LaScSe₃ (space group Pnma, orthorhombic) was studied in r2SCAN meta-GGA, where its lowest zone-centre optic mode frequency (negative when imaginary) equals 39.05 1/cm, its mean high-frequency relative permittivity equals 8.301 and its polarization-averaged long-wavelength refractive index equals 2.881.
Within r2SCAN meta-GGA, BrCl₂Cs₂Cu₂I (space group Amm2, orthorhombic) (+4.5% axial strain along [001] at fixed cross-section) is found to have a lowest zone-centre optic mode frequency (negative when imaginary) of 35.48 1/cm.
Rb2CaCd2O4 (space group C2/m) was studied in MACE-MPA-0+D3(BJ) (machine-learned potential), where its lowest zone-centre optic mode frequency (negative when imaginary) equals 65.94 1/cm.
CdPbSSe (space group R3m, rhombohedral) was studied in r2SCAN meta-GGA, where its lowest zone-centre optic mode frequency (negative when imaginary) equals 58.81 1/cm, its direction-averaged lattice contribution to the thermal conductivity at 300 K equals 1.024 W/(m K), its lattice thermal conductivity perpendicular to the c axis at 300 K equals 1.008 W/(m K), its c-axis phonon thermal conductivity κph at T = 300 K equals 1.056 W/(m K) and its lattice thermal conductivity (κxx + κyy + κzz)/3 at 300 K with one isotope per element equals 1.025 W/(m K).
Within DFT (PBEsol), HgGa2S2Se2 (space group C2) (at 1 GPa) is found to have a lowest zone-centre optic mode frequency (negative when imaginary) of 49.08 1/cm.
Within DFT (PBEsol), F₂Ga₂MoO₈W (space group P-4m2, tetragonal) (uniaxial strain ε = +1.6% along [100]) is found to have a lowest zone-centre optic mode frequency (negative when imaginary) of -49.24 1/cm.
AuNbScTi (space group P4mm, tetragonal) was studied in PET-OMat-S (machine-learned potential), where its lowest zone-centre optic mode frequency (negative when imaginary) equals 101.6 1/cm.
SnTa₅ (space group Cmmm, orthorhombic) was studied in r2SCAN meta-GGA, where its lowest zone-centre optic mode frequency (negative when imaginary) equals 68.67 1/cm.
AlCdCuS₃ (space group Cm, monoclinic) (ε_biax = +2% in the (001) plane, all other strains zero) was studied in r2SCAN meta-GGA, where its lowest zone-centre optic mode frequency (negative when imaginary) equals 62.94 1/cm.
Within r2SCAN meta-GGA, CaCdH₆Ru (space group Cm, monoclinic) is found to have a lowest zone-centre optic mode frequency (negative when imaginary) of 83.72 1/cm, a mean high-frequency relative permittivity of 5.405 and a polarization-averaged long-wavelength refractive index of 2.325.
Cu₂In (space group Cmcm, orthorhombic) (under 4 GPa) was studied in HSE06 hybrid DFT, where its lowest zone-centre optic mode frequency (negative when imaginary) equals 76.93 1/cm.
Al₂La₂O₂SSe₃ (space group Pmc2₁, orthorhombic) was studied in r2SCAN meta-GGA, where its lowest zone-centre optic mode frequency (negative when imaginary) equals 62.22 1/cm.
F₂MnO₂Sr₂ (space group I4/mmm, tetragonal) (lattice fixed to that of Sr₂CuO₂F₂) was studied in MACE-MPA-0 (machine-learned potential), where its lowest zone-centre optic mode frequency (negative when imaginary) equals 114.5 1/cm.
HfIrMoZr (space group F-43m, cubic) was studied in DFT (PBEsol), where its lowest zone-centre optic mode frequency (negative when imaginary) equals 142.1 1/cm, its λ equals 0.532 and its electronic mean free path ℓ at 300 K equals 6.996 nm.
C₄Si₃Ti (space group Pmm2, orthorhombic) (ε_biax = +1% in the (001) plane, all other strains zero) was studied in DFT (PBEsol), where its lowest zone-centre optic mode frequency (negative when imaginary) equals 193.8 1/cm, its mean high-frequency relative permittivity equals 10.31 and its polarization-averaged long-wavelength refractive index equals 3.210.
Within rigid-ion Morse (force field), Ge₂O₆Zr (space group P-31m, trigonal) is found to have a lowest zone-centre optic mode frequency (negative when imaginary) of 192.4 1/cm.